Relaxed structures from a DFT study of the etch step (*Si)SiF3 + Br(g) → *Si• + SiBrF3(g) (Br• breaking the last Si-Si back bond; once the site has reacted with 2 F2) on Si(111), with one F on each top Si atom

They can include metastable forms and reference structures, such as a clean host or a free molecule. Learned potentials proposed many of the starting structures, and made any amorphous part.

A slab (BrF13H9Si54, net moment 1 μB), relaxed in r2SCAN+rVV10 with the first 27 atoms held:
77
Lattice="11.531 0 0 -5.7655 9.9861 0 0 0 27.5" pbc="T T F"
H 1.922 1.11 6
H 5.765 1.11 6
H 9.609 1.11 6
H 0 4.438 6
H 3.844 4.438 6
H 7.687 4.438 6
H -1.922 7.767 6
H 1.922 7.767 6
H 5.766 7.767 6
Si 1.922 1.11 7.495
Si 5.765 1.11 7.495
Si 9.609 1.11 7.495
Si 0 4.438 7.495
Si 3.844 4.438 7.495
Si 7.687 4.438 7.495
Si -1.922 7.767 7.495
Si 1.922 7.767 7.495
Si 5.766 7.767 7.495
Si 0 0 8.28
Si 3.844 0 8.28
Si 7.687 0 8.28
Si -1.922 3.329 8.28
Si 1.922 3.329 8.28
Si 5.766 3.329 8.28
Si -3.844 6.657 8.28
Si 0 6.657 8.28
Si 3.844 6.657 8.28
Si 0.013 0.013 10.627
Si 9.613 3.312 10.621
Si -0.066 6.69 10.575
Si 3.838 6.658 10.635
Si 7.665 6.663 10.612
Si 1.94 9.974 10.629
Si 3.87 0.061 10.66
Si 1.95 3.337 10.653
Si 5.767 3.325 10.658
Si 1.838 5.603 11.304
Si 0.015 2.232 11.42
Si 7.695 2.204 11.418
Si -1.953 5.538 11.356
Si 5.765 5.546 11.45
Si -3.814 8.889 11.366
Si 0.012 8.871 11.404
Si 3.87 8.871 11.417
Si 3.874 2.26 11.598
F 2.644 4.107 13.648
Si 1.686 5.432 13.62
Si -2.06 5.491 13.681
Si 0.136 8.612 13.737
Si -3.728 8.891 13.693
Si 7.691 2.105 13.769
Si 0.011 2.184 13.774
Si 5.895 5.652 13.82
Si 3.923 8.799 13.771
Si 3.98 2.02 14.057
Si 9.638 1.035 14.529
Si -0.198 4.408 14.52
F 4.465 5.286 14.497
Si 2.095 7.534 14.536
Si -1.885 7.68 14.485
Si 5.934 7.852 14.529
Si 5.906 0.797 14.563
Si 1.917 1.04 14.557
Si 7.656 4.317 14.561
F 1.676 0.884 16.135
F 9.63 1.053 16.129
Si 4.037 3.244 16.083
F 7.957 4.367 16.129
F -0.214 4.475 16.117
F 2.066 7.565 16.132
F -1.909 7.691 16.085
F 5.919 7.885 16.131
F 6.089 0.754 16.157
F 2.833 4.247 16.291
F 5.398 3.943 16.471
F 3.845 2.111 17.165
Br 3.976 3.938 19.711

A slab (F10H9Si53, net moment 1 μB), relaxed in r2SCAN+rVV10 with the first 27 atoms held:
72
Lattice="11.531 0 0 -5.7655 9.9861 0 0 0 27.5" pbc="T T F"
H 1.922 1.11 6
H 5.765 1.11 6
H 9.609 1.11 6
H 0 4.438 6
H 3.844 4.438 6
H 7.687 4.438 6
H -1.922 7.767 6
H 1.922 7.767 6
H 5.766 7.767 6
Si 1.922 1.11 7.495
Si 5.765 1.11 7.495
Si 9.609 1.11 7.495
Si 0 4.438 7.495
Si 3.844 4.438 7.495
Si 7.687 4.438 7.495
Si -1.922 7.767 7.495
Si 1.922 7.767 7.495
Si 5.766 7.767 7.495
Si 0 0 8.28
Si 3.844 0 8.28
Si 7.687 0 8.28
Si -1.922 3.329 8.28
Si 1.922 3.329 8.28
Si 5.766 3.329 8.28
Si -3.844 6.657 8.28
Si 0 6.657 8.28
Si 3.844 6.657 8.28
Si 3.83 0.012 10.62
Si 7.703 0.004 10.629
Si -1.905 3.327 10.623
Si 1.916 3.342 10.624
Si 5.77 3.327 10.642
Si 3.853 6.637 10.649
Si -0.041 6.714 10.59
Si 5.769 9.976 10.63
Si 7.648 6.628 10.656
Si 1.852 5.59 11.324
Si 0.012 2.211 11.411
Si 3.838 2.227 11.413
Si 7.707 2.223 11.411
Si -1.912 5.555 11.378
Si -3.84 8.859 11.41
Si -0.003 8.92 11.412
Si 3.851 8.861 11.419
Si 5.744 5.504 11.556
Si 1.875 5.668 13.649
Si 3.852 2.134 13.734
Si -1.679 5.605 13.704
Si 0.05 2.191 13.766
Si 7.782 2.258 13.761
Si -3.825 8.828 13.761
Si 3.882 8.849 13.777
Si 0.023 8.991 13.767
F 3.353 5.064 13.908
Si 6.031 5.492 13.969
Si 1.956 1.063 14.527
Si 9.66 1.084 14.528
Si 5.824 1.228 14.541
Si 0.151 4.403 14.526
Si 8.033 4.465 14.525
Si -1.849 7.803 14.513
Si 1.905 7.836 14.52
Si 5.791 7.739 14.591
F 5.289 4.5 15.022
F 1.948 1.056 16.129
F 9.648 1.09 16.13
F 5.819 1.199 16.14
F 0.101 4.427 16.126
F 8.109 4.409 16.126
F -1.871 7.754 16.114
F 1.899 7.783 16.122
F 5.789 7.875 16.188
